Calculated properties

NbTeSe in P3m1 was studied in r2SCAN+rVV10, where its E_exf per unit area equals 24.8 meV/Å², its E_exfol/atom equals 92 meV atom⁻¹, its density of states D(EF) of the free-standing layer equals 0.49 per eV per atom, its vacuum level shift ΔE_vac across the layer equals 0.54 eV and its M_tot (monolayer) equals 0.46 μB per formula unit. Within r2SCAN+rVV10, Ta7Se12 in C2/m, No. 12 is found to have an E_exf per unit area of 25.6 meV/Å², an E_exfol/atom of 41 meV atom⁻¹, an exfoliation energy relative to a lower-energy bulk stacking of 26.1 meV/Å², a density of states D(EF) of the free-standing layer of 0.39 per eV per atom and a monolayer WF of 5.59 eV. Ca3Sb2Te2S4 in R-3m, No. 166 was studied in r2SCAN+rVV10, where its E_exf per unit area equals 19.2 meV/Å², its E_exfol/atom equals 25 meV atom⁻¹ and its single-layer ionisation potential equals 5.22 eV. V2P4S13 in P-1 was studied in r2SCAN+rVV10, where its E_exf per unit area equals 11.9 meV/Å², its E_exfol/atom equals 48 meV atom⁻¹, its single-layer ionisation potential equals 5.81 eV and its depth of the monolayer conduction band minimum below the vacuum level equals 4.92 eV. Within r2SCAN+rVV10, C10H8Cl2N2OPb in C2 is found to have an E_exf per unit area of 19.4 meV/Å², an E_exfol/atom of 41 meV atom⁻¹ and a single-layer ionisation potential of 5.39 eV. CuSb2F12 in P-1, No. 2 was studied in r2SCAN+rVV10, where its E_exf per unit area equals 18.5 meV/Å², its E_exfol/atom equals 29 meV atom⁻¹ and its single-layer ionisation potential equals 9.36 eV. La2GeBrCl in P3m1, No. 156 was studied in r2SCAN+rVV10, where its E_exf per unit area equals 14.2 meV/Å², its E_exfol/atom equals 48 meV atom⁻¹, its vacuum level shift ΔE_vac across the layer equals 0.32 eV and its layer thickness between outermost atomic planes equals 6.76 angstrom. Within r2SCAN+rVV10, VP2Se6 in R3, No. 146 is found to have an E_exf per unit area of 17.4 meV/Å², an E_exfol/atom of 65 meV atom⁻¹, a monolayer WF of 5.71 eV and a M_tot (monolayer) of 1 μB per formula unit.